DFT results

Al at the fcc Rh Σ7 (321)[-111] symmetric tilt GB, solute concentration at the boundary of 1 atom/0.81 nm²; DFT (PBEsol) (remark: the same calculation in r2SCAN missed its lab check); impurity segregation energy from substitutional solution in bulk rhodium, energetically most favourable site (negative if bound): -0.19 eV
Ni at the Rh/TiN coincidence phase boundary with (111) planes facing each other and Ti-terminated TiN, one impurity atom per 1.00 nm², near-coincidence match of 16:13 surface cells, in-plane rotation 13.9°, misfit accommodated by straining TiN -0.4% and -0.4%; DFT (PBEsol) (remark: not checked against measurements; an idealized interface, with no sites tried inside the TiN); impurity segregation energy from substitutional solution in bulk rhodium, energetically most favourable site (negative if bound): -0.22 eV